RPBE//r2SCAN+rVV10 gives the etch step F2(g) → F (on a further Si and a further Si) + F (on a further Si), with the surface's Si-Si parted (the first reaction of F2 near the C-Si back bond of (*Si)CF3; once the site has reacted with 2 F2; C in place of the reacting Si atom) on Si(100)-(2×1), with one F on each dimer atom (1.18 nm² cell) (remark: not checked against measurements) an adsorption energy before reaction (negative if bound) of 0.14 eV and a reaction energy (from the separated reactants to the product) of -4.68 eV. HSE06-D3(BJ)//r2SCAN+rVV10 predicts that the etch step (*O)3Ti(OH) + HF(g) → (*O)3TiF + H2O(g) (HF replacing OH; Ti in place of the reacting Si atom) on α-cristobalite SiO2 cut along the (101) plane and hydroxylated to 4.9 Q³ Si–OH groups per nm² (1.63 nm² cell) (remark: not checked against measurements; a lower adsorbed state, with the proton already passed, may exist) has an adsorption energy before reaction (negative if bound) of -0.61 eV.